Simulation summary

Task: estimate the EAM (force field) result for orthorhombic Ni2CoFe2 (Imm2) (remark: doubtful: the cell and its end members may not have kept one structure).
Answer: energy of mixing from Fe2Ni3 and Fe2Co3 in the Immm structure 9.247 meV/atom